Task: estimate the r2SCAN+rVV10 result for the reaction Ca-O + NH3 → Ca-NH2 + H-O of one molecule with one Ca-O bond in amorphous CaMgSi2O6 network (transition state, typical 2.41 Å bond, attacked Ca [7 O], leaving O [1 Si, 3 Ca, 98°, 101° and 161° to the bond]) (remark: a learned potential made the glass; other bonds change too; the attacked bond doesn't fully break).
Answer: q_Bader(attacked Ca) 1.58 e, QTAIM charge of the leaving O atom -1.45 e, net Bader charge on the reacting molecule's N -1.54 e and Bader charge on the transferred H atom 0.62 e